Simulation summary

crystal	space group	method	remark	mean electron mass [electron masses]
In2BAlSb2P2	P1	PBEsol	doubtful	0.17
PbSnSi2O8	Cmmm	r2SCAN	-	0.25
Cd2Zn2SeTe3	R3m	r2SCAN	-	0.10
CaOCl	C2/m	MN15-L	-	1.09
Ca4AsBiO	I4mm	HSE06	-	0.26
AuRb2F5	P4/mmm	r²SCAN+rVV10	doubtful	2.00
Zn7Se6Te	R3m	PBEsol	-	0.08
Au2RbCs5Br4	C2	PBEsol	doubtful	0.58